Calculated properties

DFT-HSE06 gives interstitial Si in 3C-SiC (space group F-43m) (3C polytype, charge +2, spin 1, about C3v symmetry, nucleus: C with 4 Si at 1.88 to 1.89 Å, 5.67 Å from the atom with the most spin, mean of 9 alike) (remark: the ground state is unsure; the cell is far too small for this state) an A(¹³C) principal value (smallest in magnitude) of 7.64 MHz, a principal ¹³C hyperfine coupling constant of intermediate magnitude of 7.67 MHz, a principal ¹³C hyperfine coupling constant of largest magnitude of 7.77 MHz and a core-polarization contribution to the ¹³C isotropic hyperfine coupling constant of 0.40 MHz. DFT-HSE06 predicts that a N(C)-Sn(C) pair in cubic C (space group Fd3̄m, #227) (charge 0, spin 1/2, about Cs symmetry, nucleus: C with 4 C at 1.54 to 1.55 Å, 2.52 Å from the atom with the most spin, mean of 2 alike) has an A(¹³C) principal value (smallest in magnitude) of 11.0 MHz, a principal ¹³C hyperfine coupling constant of intermediate magnitude of 11.5 MHz, a principal ¹³C hyperfine coupling constant of largest magnitude of 15.0 MHz and a core-polarization contribution to the ¹³C isotropic hyperfine coupling constant of -0.70 MHz.